{"formula": "ordered Sn₀.₅Ge₀.₅(101̄0) surface", "sg": "No. 186", "case": "H-terminated 11.2 Å slab", "xc": "PBEsol", "VBM depth below vacuum [eV]": 4.42}
{"formula": "CdBe₂Se₃", "sg": "No. 9", "xc": "r2SCAN", "CBM effective mass [m_0]": 0.22}
{"formula": "Ni₈AgCu₃Sn₄", "sg": "No. 123", "case": "point defect Sb_Sn (next to 4 Ag, 2 Cu and 8 Ni), substituted fraction x = 1/8", "xc": "r2SCAN", "energy of substitution [eV]": 0.17}
{"formula": "Ag4Zn5Al", "sg": "P4/mmm", "case": "(110) surface, 5.9 Å film", "xc": "PBEsol", "surface energy per unit area [J m⁻²]": 1.13}
{"formula": "CsVS₂O₈", "sg": "No. 147", "case": "neutral point defect Va_O (2-fold site), periodic cell with 36 atoms", "xc": "HISS", "calculated energy gap between occupied and unoccupied states [eV]": 4.131, "net μ_spin per cell [μ_B]": 6, "max. atomic spin moment m_s [μ_B]": 1.662}
{"formula": "LaPtPdAl2", "sg": "P4/nmm", "case": "(100) surface, 6.5 Å film", "xc": "HSE12s", "DOS within ~0.2 eV of E_F [states/eV per atom]": 0.512}
{"formula": "NaLi₂Ca₆N₃Se₃", "sg": "No. 12", "xc": "PET-OMAD-S (machine-learned potential)", "S-wave velocity of the polycrystalline material [km s⁻¹]": 3.817, "elastic Debye temperature θ_D [K]": 472.4}
{"formula": "IrNiSi", "sg": "No. 216", "xc": "HSE06", "remark": "doubtful: it includes the strain energy of another functional's geometry", "heat of formation [eV per atom]": -0.62}
{"formula": "ordered Mg₂.₅Zn₀.₅In", "sg": "No. 12", "case": "point defect Sn_In, substituted fraction x = 1/8", "xc": "r2SCAN", "lattice parameter a [Å]": 6.258, "b [Å]": 6.265, "length of lattice vector c [Å]": 9.288, "average of the 12 shortest interatomic distances from the doping site [Å]": 3.175, "relative variation of the volume per atom [%]": 0.253}
{"formula": "Ti₂PtSi₂", "sg": "No. 127", "xc": "HSE06", "DOS within ~0.4 eV of E_F [states/eV per atom]": 0.407}
{"formula": "CuSbTe", "sg": "P213", "case": "Cl substituting for Te, 1 in 8", "xc": "HSE06", "energy of substitution [eV]": -0.20}
{"formula": "MgW₄Ir₅(110) surface", "sg": "No. 123", "case": "5.9 Å thick", "xc": "PBEsol", "WF [eV]": 4.79}
{"formula": "A15 Nb₃Ir", "case": "point defect Rh_Nb, substituted fraction x = 1/24", "xc": "rev-vdW-DF2", "remark": "doubtful: it includes the strain energy of another functional's geometry", "energy of substitution [eV]": 0.09}
{"formula": "MgF2", "case": "(110) film, about 10 Å thick", "xc": "rVV10", "calculated E_g (direct) [eV]": 5.678}
{"formula": "TiW₂Mo₄Al", "sg": "No. 166", "case": "point defect Ta_Mo (next to 1 Al, 3 Ti and 4 W), substituted fraction x = 1/16", "xc": "PBEsol", "DOS within ~0.4 eV of E_F [states/eV per atom]": 0.784}
{"formula": "Mg₂LaAs₂", "sg": "No. 164", "xc": "PET-MAD-S 1.6 (machine-learned potential)", "remark": "without LO-TO splitting", "maximum zone-center phonon frequency (no LO-TO splitting) [cm-1]": 274}